Simulation summary

When Fe in solid solution in Ti2N (space group P4_2/mnm, no. 136) (chemical potentials bounded by the elemental phases or spontaneous vacancy formation, competing compounds not considered) is calculated with PBEsol on r2SCAN geometries (remark: the same calculation in r2SCAN missed its lab check), the activation energy for Ti-vacancy-mediated diffusion at equilibrium under Ti-rich conditions, referenced to the most stable site is 6.16 eV and the N-rich equilibrium activation enthalpy of diffusion via V_Ti, with its most stable site as the zero of energy is 3.75 eV.
We ran PBEsol ΔSCF on r2SCAN+rVV10 geometries on a Cl atom (bonded to 2 Zn of the surface; accepting an H bond from O) of reacted HCl (split into Cl (on Zn) and H (on O)) on hydroxylated wurtzite ZnO(0001) (5.6 bridging OH/nm²) (0.92 nm⁻² coverage) (remark: its lab check passed, but had no case like this; the slab has an unscreened polarization field; the slab's own field lowers the top's lines by roughly 0.2 eV against the substrate's; other products may be lower) and found that its Cl 2p3/2 core-level binding energy (CLBE, from the surface's pre-adsorption vacuum level, aligned to one measured peak) is 201.92 eV.
When a C dangling bond (backed by three Si) near the interface of SiO2 on the polar faces of 4H-SiC (0.8 Å into the 4H-SiC from interface 2, the C face, (000-1), of 4H-SiC against SiO2, total charge 0, reaction: C-H + HF → C-F + H2) is calculated with RPBE (remark: one path at one site in one model; an end point may not be fully relaxed; not checked against measurements), the barrier for the forward reaction is 5.14 eV, the back-reaction barrier, Eb,rev is 2.99 eV and the reaction energy (negative = exothermic) is 2.15 eV.
We ran RPBE ΔSCF on r2SCAN+rVV10 geometries on an O atom (bonded to Si and Ti of the surface) of reacted Co(CO)3(NO) (split into C3CoO3 (on Si and Ti), N (on Si and Ti) and O (on Si and Ti)) on bare, unpassivated (001) surface of the C54 polymorph of TiSi2 (0.64 nm⁻² coverage) (remark: its lab check passed, but had no case like this; the thin slab distorts; the surface is metastable, as it has a lower form; other products may be lower) and found that its binding energy of the O 1s photoemission line (zero at the Fermi level, calibrated using one measured line) is 530.05 eV.
We ran HSE on interstitial N in bixbyite In2O3 (space group Ia-3) (net spin 0 μB at charge +3 and 1 μB at charge +2) (remark: from an extrapolated curve; such barriers missed their lab check, and real ones can be far lower) and found that its classical electron capture barrier at charge +3 from the configuration coordinate diagram is 0.00 eV and its Marcus electron-capture barrier, q = +3 is 0.00 eV.
When a Ga atom (bonded to 5 O; to 4 O without the defect; 2.62 Å from the defect) at interstitial H (charge -1; as a hydroxyl; nearest metals In at 2.6 Å, Ga at 2.6 Å, In at 2.7 Å, Ga at 2.8 Å and In at 2.8 Å) in amorphous oxide with a metal composition of In:Ga:Zn = 2:3:1 is calculated with HSE06 on r2SCAN geometries (remark: such values missed their lab check; a learned potential made the glass; metals trap two of the electrons, and in HSE06 such forms are almost never as stable as charge +1; includes a lasting rearrangement of the glass), the gallium-71 quadrupolar coupling C_Q is 17.6 MHz.
When the gas-phase ligand exchange via proton transfer PtF6 + (CH3)2NNH2 → Pt(CH3N(CH3)NH)F5 + HF is calculated with transition-state theory with Eckart tunneling on r2SCAN-D4//ωB97X-D3(BJ) (remark: the same calculation in ωB97M-V missed its lab check on rates; in ωB97M-V at 300 °C it's limited by collisions, so only an upper bound; one step's saddle wasn't found in DFT; needs a change of spin, so may be far slower; overstated, as the saddle lies below the reactants; a path in another spin may be far faster; strong spin-orbit coupling is left out), the log₁₀ k∞ at 100 °C (singlet PES, k∞ in cm³ molec⁻¹ s⁻¹) is -9.5, the log₁₀ k∞ at 200 °C (singlet PES, k∞ in cm³ molec⁻¹ s⁻¹) is -9.5, the log₁₀ k∞ at 300 °C (singlet PES, k∞ in cm³ molec⁻¹ s⁻¹) is -9.4 and the log₁₀ k∞ at 400 °C (singlet PES, k∞ in cm³ molec⁻¹ s⁻¹) is -9.4.
We ran HSE06 on r2SCAN geometries on an O atom (bonded to 3 Ga; 3.96 Å from the defect) at an O vacancy (charge +2; the missing O was bonded to 2 Ga and 2 Zn; nearest metals Ga at 2.1 Å, Zn at 2.2 Å, Ga at 2.4 Å, Ga at 3.5 Å and Zn at 3.5 Å) in amorphous ternary oxide containing gallium and zinc in a mole ratio of 2 to 1 (remark: such values missed their lab check; a learned potential made the glass; includes a lasting rearrangement of the glass) and found that its ¹⁷O QCC (C_Q) is 5.33 MHz.